1. interstitial H near the interface of amorphous Al2O3 on amorphous In3GaZn2O8, 3.2 Å into the amorphous Al2O3 from interface 1, bonded to 1 O at charge +1, bonded to 3 Al at charge -1: r2SCAN meta-GGA (remark: one site in one model; one charge is only metastable; the same calculation in HSE06 missed its lab check) defect level (+1/0) above EV of a-In3GaZn2O8 4.27 eV, defect level (+1/-1) above EV of a-In3GaZn2O8 2.86 eV, defect level (0/-1) above EV of a-In3GaZn2O8 1.45 eV
2. an O vacancy near the interface of amorphous HfO2 on amorphous In3GaZn2O8, 2.5 Å into the amorphous In3GaZn2O8 from interface 1, at a site bonded to 3 In + 1 Zn: r2SCAN meta-GGA (remark: one site in one model; one charge is only metastable; the glass itself may hold the carrier; the same calculation in HSE06 missed its lab check) defect level (+1/0) above EV of a-In3GaZn2O8 1.30 eV